Computed values

transition-state theory on HSE06-D3(BJ)//r2SCAN+rVV10 gives the reaction O-TiCl3* + H2O → O-TiCl2(OH)* + HCl (co-reactant's ligand exchange; following O-H* + TiCl4 → O-TiCl3* + HCl; the grafted Ti is bonded to one O and one OH of the surface) on hydroxylated anatase TiO2(001), with 4.7 terminal OH per nm² (1.28 nm² cell) (remark: r2SCAN+rVV10 missed its lab check on barriers; a higher saddle may lie on the way; the barrier may be largely the molecule's release from another site) a log10 of the rate of crossing the barrier in s⁻¹ (from the gas at 1 Torr, per free site, 200 °C) of 1.6, a log10 of the rate of crossing the barrier in s⁻¹ (from the gas at 1 Torr, per free site, 300 °C) of 1.7, a log10 of the rate of crossing the barrier in s⁻¹ (from the gas at 1 Torr, per free site, 400 °C) of 1.7, a log10 of the rate constant of crossing the barrier in s⁻¹ (from the adsorbed state, 100 °C) of 0.5, a log10 of the rate constant of crossing the barrier in s⁻¹ (from the adsorbed state, 200 °C) of 3.0 and a log10 of the rate constant of crossing the barrier in s⁻¹ (from the adsorbed state, 300 °C) of 4.6. rev-vdW-DF2 predicts that the surface reaction CH3OH* + F* ⟶ CH3O* + HF* on the Mo(321) slab (remark: not checked against measurements) has a reaction energy (each species adsorbed separately) of 0.40 eV. HSE06 on r2SCAN geometries predicts that a Ga atom (neighbours O at 1.87, 1.89, 1.93 and 1.94 Å; H at 1.81 Å; nearest metal In at 3.02 Å; 1.81 Å from the defect) at interstitial H (charge -1; as H on metal; nearest metals Ga at 1.8 Å, In at 1.8 Å, Zn at 2.5 Å, In at 2.8 Å and Ga at 2.8 Å) in amorphous In-Ga-Zn-O (In:Ga:Zn = 4:2:3) (remark: such values missed their lab check; a learned potential made the glass; usually not the lowest form at this charge) has a quadrupole coupling C_Q of ⁷¹Ga of -12.7 MHz and a field-gradient asymmetry η of 0.34. harmonic transition-state theory on rev-vdW-DF2 predicts that the surface reaction CHC(CF3)O* + O* ⟶ CC(CF3)O* + OH* on the Rh(211) slab (remark: this method missed its lab check on barriers) has a log10 of the forward rate constant in s⁻¹ (200 °C, per site at unit coverages) of 6.0, a log10 of the forward rate constant in s⁻¹ (300 °C, per site at unit coverages) of 7.2, a log10 of the forward rate constant in s⁻¹ (400 °C, per site at unit coverages) of 8.1 and a log10 of the backward rate constant in s⁻¹ (300 °C, per site at unit coverages) of 0.6.